First-principles data

Calculations on KB<sub>4</sub>O<sub>6</sub> (R-3) with DFT (r2SCAN) yield a mean atomic volume of 11.0 Å³ per atom.
Calculations on Sr<sub>9</sub>Bi<sub>2</sub>Te<sub>6</sub> (P-31m) with r²SCAN+rVV10 yield a mean atomic volume of 40.4 Å³ per atom.
Calculations on K<sub>2</sub>Zn(N<sub>3</sub>)N (P4/mmm) with r²SCAN+rVV10 yield a mean atomic volume of 19.4 Å³ per atom.
With DFT (r2SCAN), we obtain for KCr<sub>3</sub>Ir<sub>2</sub>S<sub>8</sub> (C2/m) a mean atomic volume of 18.6 Å³ per atom.
With DFT (r2SCAN), we obtain for CsZnAmS<sub>3</sub> (Cmcm) a mean atomic volume of 28.6 Å³ per atom.
Calculations on Li<sub>3</sub>Ga<sub>3</sub>As<sub>4</sub>O<sub>12</sub> (P2<sub>1</sub>2<sub>1</sub>2) with DFT (r2SCAN) yield a mean atomic volume of 14.5 Å³ per atom.
With r²SCAN+rVV10, we obtain for ScInSe<sub>3</sub> (Cmc2<sub>1</sub>) a mean atomic volume of 26.6 Å³ per atom.
Calculations on SrAg<sub>4</sub>PbBi<sub>2</sub>Cr<sub>16</sub>O<sub>56</sub> (I4) with DFT (r2SCAN) yield a mean atomic volume of 14.5 Å³ per atom.